Simulation summary

BaSrAt4 (space group Pm) was studied in r²SCAN, where its volume equals 49.9 Å³/atom. Mn4F11 (space group P1) was studied in r2SCAN+U, where its density equals 3.74 g/cm³ and its energy above competing phases equals 38 meV/atom.